Compound, Space group, Case, Functional, Remark, Surface energy per unit area [J m-2]
tetragonal Ni2Sc2Zn, "P4/m, No. 83", "(201) slab, no spin", r²SCAN, -, 1.40
orthorhombic BaLa2O4, "Cmce, No. 64", (112) slab, r²SCAN, -, 0.44
monoclinic Ca2NiO6Te, "P21/c, No. 14", (10-2) slab, r2SCAN+U, -, 1.30
orthorhombic GePtZn, "Pnma, No. 62", (112) slab, r²SCAN, -, 0.83
tetragonal Ag2CdGeSe4, "I-4, No. 82", (001) slab, r²SCAN, may be polar, 0.48
orthorhombic SbTi2Zr, "Cmcm, No. 63", (101) slab, r²SCAN, -, 1.65
cubic Cu3Se4V, "P-43m, No. 215", (211) slab, r2SCAN+rVV10, may be polar, 0.80
MgRh2S4, Fd-3m, (111) surface, r²SCAN, -, 1.19
hexagonal Ga2Ni3Zr, "P63/mmc, No. 194", (10-14) slab, r²SCAN, -, 1.81
hexagonal AsBa3P2, "P-62m, No. 189", (11-21) slab, r2SCAN+rVV10, may be polar, 0.76
monoclinic Ba11Bi14Mg8, "C2/m, No. 12", (101) slab, r²SCAN, -, 0.51
orthorhombic CdHg2SSe2, "Cmc21, No. 36", (010) slab, r2SCAN+rVV10, -, 0.34
monoclinic Ca2MoO6Ta, "P21/c, No. 14", (001) slab, r2SCAN+U, -, 1.44
tetragonal In2Li5Mg, "I4/mmm, No. 139", (001) slab, r²SCAN, -, 0.64
Mn2FeSn3, Cmmm, (001) surface, r²SCAN, -, 0.91
ThCr2Si2-type As2Rh2Sr, -, (105) slab, r²SCAN, -, 0.72
MoB, I41/amd, (110) surface, PBEsol, -, 3.08
YRhGa, Pnma, (100) surface, r²SCAN, -, 1.46
orthorhombic GaMgPd6, "Cmmm, No. 65", (110) slab, r²SCAN, perhaps lowered by a distortion, 1.54
stannite-type CuGaSe4Zn2, -, (110) slab, r²SCAN, -, 0.43
orthorhombic AlGaMg, "Pnma, No. 62", (210) slab, r²SCAN, -, 0.71
tetragonal CoGe4Mn, "I4/m, No. 87", (110) slab, r²SCAN, -, 0.76
monoclinic O4SbY, "P21/c, No. 14", (100) slab, r²SCAN, -, 1.17
rhombohedral AlFe5Mn2, "R-3m, No. 166", (11-20) slab, r²SCAN, -, 1.98